Within MVS, N$_{\mathrm{B}}$ in LaMn$_2$BSi$_2$ in #123 (substituted fraction x = 1/4) (remark: doubtful: the result may owe much to the strain of another method's geometry) is found to have a DOS near E$_F$ (about ±0.4 eV) of 0.355 states/eV per atom, a spin polarization near the Fermi level of -15.96 %, a total magnetic moment per cell of 23.19 Bohr magnetons and a largest local spin magnetic moment μ$_{spin}$ of 3.296 Bohr magnetons. GaScInN$_3$ in #9 was studied in PET-OMat-S (machine-learned potential), where its speed of sound (shear waves, polycrystal) equals 3.267 km/s and its Debye temperature Θ$_D$ from the average sound velocity equals 450.5 K. Ti8ZnSb2 in C2/m was studied in DFT (r2SCAN), where its shortest interatomic distance d$_{min}$ equals 2.745 angstrom. Mg substituting for In (site 2 of 2) in ScIn2GaN4 in R3m (1 in 8) was studied in DFT (r2SCAN), where its calculated widest band gap in the vicinity of the Fermi level equals 1.851 eV and its calculated occupied-unoccupied gap equals 0.000 eV. Se substituting for O in LiNbO2 in P63/mmc (25% Se) was studied in LAK, where its calculated widest band gap in the vicinity of the Fermi level equals 0.827 eV and its calculated occupied-unoccupied gap equals 0.827 eV. Within hybrid DFT (HSE06), a two-dimensional crystal of PbClI in #156 (1 layer thick) (remark: doubtful) is found to have an electron affinity χ of 3.5 eV. In$_4$S$_3$Se$_3$ in #5 was studied in DFT (PBEsol), where its E$_f$ equals -0.5 eV/atom. La3Y5Bi4As2Te2 in Cm was studied in hybrid DFT (HSE06), where its DOS near E$_F$ (about ±0.4 eV) equals 0.278 states/eV per atom and its alloy formation enthalpy from the P2/m parent compounds La$_4$Bi$_2$AsTe and Y$_4$Bi$_2$AsTe equals 23.18 meV/atom.